{"compound": "substitutional Pd on the Ta site in amorphous Ta4N", "system": "mean over sites", "method": "DFT (r2SCAN)", "remark": "not checked against measurements; a learned potential made the glass", "substitutional energy with respect to bulk palladium and bulk tantalum [eV]": 0.42}
{"compound": "an N dangling bond (backed by two Si) with added H near the interface of Si3N4 on the polar faces of Al0.25Ga0.75N", "system": "2.8 Å into the amorphous Si3N4 from interface 1, the metal face, (0001), of Al0.25Ga0.75N against Si3N4", "method": "hybrid DFT (HSE06)", "remark": "one site in one model; a lower structure may be missing; the defect moves or rebonds away from this site; not checked against measurements", "H dissociation energy to an interstitial site 5.7 Å into a-Si3N4, E_F at the Al0.25Ga0.75N CBM (positive if bound) [eV]": -0.61}
{"compound": "F adatom on W(100)", "method": "transition-state theory on PBEsol", "remark": "the same calculation in r2SCAN+rVV10 missed its lab check on barriers; the prefactor is assumed, and may be tenfold off", "single-path hopping rate in the second most favourable direction at 25 °C [s⁻¹]": 2e+08, "single-path hopping rate in the second most favourable direction at 100 °C [s⁻¹]": 2e+09, "single-path hopping rate in the second most favourable direction at 250 °C [s⁻¹]": 3e+10, "single-path hopping rate in the second most favourable direction at 400 °C [s⁻¹]": 1.4e+11}
{"compound": "trigonal silicon(IV) oxide (SiO2)", "space_group": "P3121", "system": "α-quartz structure, in tension along [2-1-10], other stresses relaxed", "method": "DFT (r2SCAN)", "remark": "past the first instability in r2SCAN", "smallest Christoffel matrix eigenvalue ρv² over all directions at 30% tensile strain [GPa]": 15.0, "smallest Christoffel matrix eigenvalue ρv² over all directions at 32.5% tensile strain [GPa]": 16.4}
{"compound": "OH-terminated m-HfO2(-111) (terminal OH: 2.3 nm⁻², bridging OH: 2.3 nm⁻²)", "system": "surface Hf atom (bonded to 6 O, and to F of the adsorbate; 1.8 Å below the adsorbate-free surface's top heavy atom) beside intact adsorbed CH3F, coverage 0.76 per nm²", "method": "r2SCAN ΔSCF on r2SCAN+rVV10 geometries", "remark": "its lab check passed, but had no case like this; less sure for a transition metal in a compound", "XPS chemical shift of Hf 4f7/2 from the substrate component [eV]": 0.26, "ΔBE_initial(Hf 4f7/2) vs. substrate peak [eV]": 0.17, "final-state component of the Hf 4f7/2 CLS (referenced to the substrate line) [eV]": 0.09}
{"compound": "WO2Cl2 adsorbed on the O-precovered (12.1 nm⁻²), Si-terminated (112) surface of tetragonal WSi2", "system": "1.24 nm² cell", "method": "rev-vdW-DF2", "remark": "the surface itself rearranges; the layer rearranges into a higher form than its reference, and a lower one may exist; an adsorbed state may be short-lived; it may split as it lands; may include a further rebuilding of the surface", "net Bader charge of the adsorbate [e]": -1.92, "work-function difference between the surface with and without the adsorbate [eV]": 0.16, "highest harmonic vibrational frequency of the adsorbate [1/cm]": 707}
{"compound": "bixbyite indium sesquioxide", "space_group": "Ia-3", "system": "Hf-O pair (Hf_In–O_i), charge 0, spin 1/2, on the In site with 6 O at a mean 2.19 Å, about C1 symmetry, nucleus: In with 6 O at 2.09 to 2.22 Å, 3.8 Å from the atom with the most spin", "method": "DD-PBE0 on HSE06 geometries", "remark": "this charge is never the stable one", "e²Qq/h of ¹¹⁵In [MHz]": 146, "atomic spin population (Voronoi partitioning) [electrons]": 0.001}
{"compound": "GaN(10-10) with one OH on each top Ga and one H on each top N, after 4.1 OH per nm² are replaced by Cl", "system": "0.99 nm² cell", "method": "RPBE//r2SCAN+rVV10", "modification-induced vacuum level shift, measured against the potential deep inside the slab [eV]": 0.92}
{"compound": "tetragonal (P42/nmc) phase of ZrO2 doped with Nd on 6.25% of cation sites, with 1.56% of the O sites vacant for charge compensation", "system": "clamped to the polar phase's (001) plane at +2% biaxial strain, in its own lowest orientation, one quasi-random Zr30Nd2O63 cell", "method": "HSE06 on r2SCAN+rVV10 geometries", "remark": "not checked against measurements; the tetragonal cell is distorted, and is tetragonal only on average; 4f levels left out", "ΔE_HOMO relative to the polar Pca2_1 film, aligned at the anions [eV]": -0.01, "anion-aligned conduction band edge, with the polar Pca21 film's conduction band edge as zero [eV]": 0.57}
{"compound": "gaseous W(CO)5(SMe2)", "system": "name: pentacarbonyl(dimethyl sulfide)tungsten", "method": "ωB97M-V//ωB97X-D3(BJ)", "E(cation//cation) − E(cation//neutral) [eV]": -0.21, "anion relaxation energy, E(relaxed) − E(at neutral geometry), for an anion in loosely bound fragments [eV]": -0.49}
{"compound": "Sc2Al", "space_group": "P63/mmc", "system": "randomly placed Al vacancies, 5.9 per 100 lattice sites, or 18% of the Al sites", "method": "r2SCAN on PBEsol geometries", "remark": "many defects may have changed form on relaxing", "DOS at E_F [states/(eV atom)]": 1.1}
{"compound": "amorphous phase of In-Ga-Zn-O with 2:3:1 cation stoichiometry", "system": "Ga atom (bonded to 4 O; 3.90 Å from the defect) (the lower in coupling of 2 such) at an O vacancy (charge 0; the missing O was bonded to 1 In and 2 Ga; nearest metals Ga at 1.7 Å, Ga at 1.8 Å, In at 2.6 Å, In at 3.2 Å and Zn at 3.5 Å)", "method": "DFT (r2SCAN)", "remark": "such values missed their lab check; a learned potential made the glass", "⁷¹Ga quadrupolar coupling constant C_Q [MHz]": -8.9, "quadrupolar asymmetry": 0.55}